| Crystal | Symmetry | Case | experiment | Theory | Remark | Result |
|---|---|---|---|---|---|---|
| CuAu-I ordered In0.5Ga0.5As | #115 | H at an interstitial site, ordered alloy, at the energy minimum of the migration path | - | hybrid DFT (HSE06) | a rival form or path lies close; not checked against measurements | minimum eigenvalue of the elastic dipole tensor P(q = +1), electron chemical potential at the VBM (positive for a defect that expands the host) 3.2 eV; second-largest principal value of the elastic dipole tensor Pij at q = +1 with the Fermi level at the valence band edge (positive sign for expansion) 5.1 eV; largest principal elastic dipole component, q = +1, Fermi level referenced to and set at the VBM (positive sign for lattice dilation) 9.6 eV |
| amorphous InGaZnO4 of low density (5.53 g/cm³) | - | O atom (bonded to 1 In, 1 Ga and 2 Zn; 2.73 Å from the defect) at interstitial H (charge -1; as H on metal; nearest metals In at 2.0 Å, In at 2.0 Å, Zn at 2.4 Å, Zn at 2.9 Å and In at 3.1 Å) | - | HSE06 on r2SCAN geometries | such values missed their lab check; a learned potential made the glass; usually not the lowest form at this charge | ¹⁷O C_Q -2.76 MHz |
| pristine TiN(100) | - | surface Ti atom (bonded to 5 N, and to S of the adsorbate; 0.1 Å below the adsorbate-free surface's top heavy atom) beside intact adsorbed H2S, coverage = 0.86/nm2 | - | PBEsol ΔSCF on r2SCAN+rVV10 geometries | its lab check passed, but had no case like this | XPS chemical shift of Ti 2p3/2 from the substrate component 0.04 eV |
| Si(111):Cl with a single Cl on every topmost Si atom | - | C atom (in C2H6In; bonded to 3 H and In; one of 2 alike) of reacted InMe3 (split into C2H6ClIn (with Cl from the slab, with no bond to the surface) and CH3 (on Si)), coverage = 0.87/nm2 | - | PBEsol ΔSCF on r2SCAN+rVV10 geometries | not checked against measurements; other products may be lower | C 1s binding energy shift with respect to C bound to 3 H and one In in gaseous trimethylindium -0.58 eV |
| Ti3Al | P63/mmc | - | formation enthalpy = -23.5 kcal/mol (298 K) | rev-vdW-DF2 | - | formation energy per atom -0.28 eV per atom |
| a-SiO2 slab with 4.1 surface OH per nm² | - | reaction O-H* + SiMe3Cl → O-SiMe3* + HCl (SiMe3Cl = chlorotrimethylsilane), 1.45 nm² surface unit cell | - | optB88-vdW//r2SCAN+rVV10 | not checked against measurements; one patch of a glass that a learned potential made; the slab has a lower form | energy of the adsorbed products relative to the separated reactants -0.76 eV; ΔE, separated reactants → separated products -0.40 eV; gaseous product desorption energy 0.36 eV |
| reaction Ru(cyclo[CH2CHCHCHCHCH])(PhEt)* → Ru(PhEt)* + cyclo[CH2CHCHCHCHCH]* on Ru(10-15) | - | PhEt: ethylbenzene | - | RPBE//rev-vdW-DF2 | this method puts whole depositions too far uphill | reaction energy for separately adsorbed reactants and products -1.21 eV |
| RuCp2 adsorbed on fluorinated monoclinic HfO2(-111), with 18.3 F per nm² | - | adsorbed as the whole molecule, 0.76 per square nanometre | - | r2SCAN+rVV10 | not checked against measurements; the surface is metastable, as it has a lower form | adsorption energy E_ads (negative = exothermic) -0.63 eV |
| bare (110) face of molybdenum | - | Mo(CO)6 adsorbed on a full inhibitor layer of trimethoxy(phenyl)silane (bound by SiPh(OMe)3 → SiC9H13O3* + ½ H2; 1.3 per nm²), 1.54 nm² surface unit cell | - | transition-state theory on optB88-vdW//r2SCAN+rVV10 | not checked against measurements; with estimated vibrations | Arrhenius Ea for molecular desorption at 250 °C 0.97 eV; common logarithm of k_des in s⁻¹ for the molecularly adsorbed species leaving intact at 150 °C 9.0; common logarithm of k_des in s⁻¹ for the molecularly adsorbed species leaving intact at 250 °C 11.2; common logarithm of k_des in s⁻¹ for the molecularly adsorbed species leaving intact at 350 °C 12.7 |
| clean Si(001)-2×1, strained by −1.5% in its plane | - | neutral C atom on Si's site, 2.29 nm² surface cell | - | RPBE//r2SCAN+rVV10 | r2SCAN+rVV10 missed its lab check | segregation energy from the ninth atomic layer to the top atomic layer (negative if favourable) -0.60 eV; segregation energy from the ninth atomic layer to the second atomic layer (negative if favourable) -0.23 eV; segregation energy from the ninth atomic layer to the third atomic layer (between the dimer rows) (negative if favourable) 0.32 eV; segregation energy from the ninth atomic layer to the third atomic layer (under a dimer row) (negative if favourable) -0.68 eV; segregation energy from the ninth atomic layer to the fourth atomic layer (between the dimer rows) (negative if favourable) 0.24 eV; segregation energy from the ninth atomic layer to the fourth atomic layer (under a dimer row) (negative if favourable) -0.59 eV |
| interstitial H in the SiO2/Si(110) interface region | - | depth 0.0 Å in Si (interface 2), bonded to 1 O in charge state +1 and to 1 Si in charge state -1 | - | HISS | one site in one model; a metastable level in HSE06; the same calculation in HSE06 missed its lab check | energy of the 0/-1 charge transition level above the valence-band maximum of silicon 0.83 eV |
| pristine NiAl(110) | - | S atom (bonded to 2 Ni and 2 Al of the surface) of adsorbed atomic S, coverage = 1.08/nm2 | - | r2SCAN+rVV10 | - | adsorbate–surface S–Ni bond length 2.25 Å; adsorbate–surface S–Al bond length 2.43 Å; vertical distance above the highest heavy atom of the adsorbate-free surface 1.4 Å |
| dissociative electron capture by gaseous AsH2(NH2) to give AsH(NH2)⁻ and atomic hydrogen | - | - | - | CCSD(T)//ωB97X-D3(BJ) | not checked against measurements | thermodynamic threshold energy at 0 K 2.09 eV |
| the gas-phase reaction BiH2(OMe) → BiH3 + HCHO | - | - | - | transition-state theory on ωB97M(2)//PBE0-D3(BJ) | not checked against measurements | log10 of the high-pressure-limit unimolecular rate constant k∞ in s⁻¹ at 200 °C -11.2; log10 of the high-pressure-limit unimolecular rate constant k∞ in s⁻¹ at 300 °C -6.9; log10 of the high-pressure-limit unimolecular rate constant k∞ in s⁻¹ at 400 °C -3.9 |
| cyclo[C(CH2)CHCHCHCH] adsorbed on Ir(111) | - | - | - | detailed balance with unit sticking on r2SCAN+rVV10//rev-vdW-DF2 | the same calculation in rev-vdW-DF2 missed its lab check on binding energies | common logarithm of the desorption rate coefficient k_des in s⁻¹ at 200 °C -26.1; common logarithm of the desorption rate coefficient k_des in s⁻¹ at 300 °C -18.3; common logarithm of the desorption rate coefficient k_des in s⁻¹ at 400 °C -12.8 |
| antipolar orthorhombic (Pbca) ZrO2 with Sr on 6.25% of the cation sites and compensating vacancies on 3.12% of the O sites, with the dopants filling adjacent cation planes in turn, normal to the polar phase's b axis | - | stress-free, Zr30Sr2O62 cell | - | r2SCAN+rVV10 | - | effective coordination number around Sr 6.9; average bond length of Sr 2.499 Å; effective coordination number around Zr 6.5; average bond length of Zr 2.137 Å; effective coordination number around O 3.3; average bond length of O 2.140 Å |
| rock-salt MgO with 1 Be for Mg in 16 formula units | - | (001) film clamped to the lattice of NbN, space group Cm | - | DFT (PBEsol) | not checked against measurements | strain energy relative to the unstrained cell 54.6 meV per formula unit; ½(σ11 + σ22) in the film plane (positive when tensile) 9.6 GPa; externally imposed biaxial lattice strain (tension taken as positive) 4.40 % |
| amorphous Al2O3 | - | reaction Al-O + NH3 → Al-NH2 + H-O of one molecule with one Al-O bond, at one 1.82 Å bond picked as typical, with the attacked Al bonded to 5 O, and the leaving O to 3 Al at angles of 118° and 132° to the bond | - | r2SCAN+rVV10 | a learned potential made the glass | computed Γ-point band gap of the cell before the molecule is introduced 4.31 eV; computed supercell band gap at Γ with the unreacted molecule nearby 4.36 eV |
| amorphous Si3N4 with surface densities of 4.3 NH2 and 4.3 NH per nm² | - | reaction N-H* + HfCl4 → N-HfCl3* + HCl at a full inhibitor layer of butyltrihydroxysilane (bound by Si(nBu)(OH)3 + NH2* → SiC4H11O3* + NH3; 3.4 per nm²), at a gas pressure of 10 Pa, in a 1.16 nm² simulation cell | - | transition-state theory on ωB97M-V//r2SCAN+rVV10 | not checked against measurements; an unconfirmed saddle; its edge-sharing tetrahedra may be unusually reactive; one patch of a glass that a learned potential made; the slab has a lower form; with estimated vibrations | log10(k/s⁻¹) from the adsorbed state at 250 °C -10.0 |
| reaction of [Ti(OH)4(H2O)2] with C5H2F6O2 in water to give [Ti(C5HF6O2)(OH)3(H2O)] and 2 H2O | - | ligand, in any protonation state: hexafluoroacetylacetonate | - | PBE0-D3(BJ)/SMD//B3LYP-D4 with 12 explicit outer waters | not checked against measurements, and ωB97M-V/SMD's mean absolute error on binding constants is 1.8 log units | log K at 25 °C 14.9 |
| HfBr4 adsorbed on the hydroxylated monoclinic ZrO2 (-111) surface (4.5 bridging OH/nm²) | - | adsorbed as the whole molecule, 0.75 per square nanometre | - | RPBE-D3//r2SCAN+rVV10 | not checked against measurements; a bond of the surface opens | adsorption energy E_ads (negative = exothermic) -2.69 eV |
| rupture of the Si–Br bond of the post-halogen-etch silicon model cluster SiH2(SiH3)–Br by HF(aq) | - | with 3 extra explicit water molecules and 1 M etchant, via a direct route with no adduct, other than the lowest route identified | - | PBE0-D3(BJ)/SMD//B3LYP-D4 | this method missed its lab check | Gibbs free energy of activation ΔG‡ at 25 °C for the greatest climb from the reactants or any previously reached minimum 31.8 kJ mol⁻¹ |
| Si-terminated TaSi2(10-12) surface with one Si atom at 0.4 Å depth replaced by W | - | - | - | r2SCAN+rVV10 on rescaled rev-vdW-DF2 geometries | the same calculation in rev-vdW-DF2 missed its lab check on pure metals | W-for-Si substitution energy vs. solid tungsten and silicon 3.01 eV; E_seg (vs. equivalent site 4.2 Å deep, negative when this site is preferred) 0.54 eV |
| amorphous In-Ga-Zn oxide (In:Ga:Zn = 4:1:1) | - | O atom (neighbours Zn at 1.99 Å (which has 4 O), Ga at 2.10 Å (6 O), In at 2.16 Å (6 O), In at 2.23 Å (5 O)), defect-free, quenched sample 4, 1 eV broadening, energy scale calibrated to ZnO's measured peak | - | LAK with a full core hole on r2SCAN geometries | not checked against measurements; a learned potential made the glass | oxygen K-edge photoabsorption cross section at peak 1 of 2 1.00 Mb; O K-edge absorption cross section at the 2nd of 2 peaks 0.68 Mb |
| Cu | #225 | B on an interstitial site at the 90° (edge) 1/2⟨110⟩ dislocation, Burgers vector b = 1/2⟨110⟩, ξ = ⟨112⟩, glide on (111), linear defect density of 1 per 8.7 Å | - | DFT (PBEsol) | - | dNN(B) in the bulk 1.93 Å; q_Löwdin(B), bulk -1.51 e |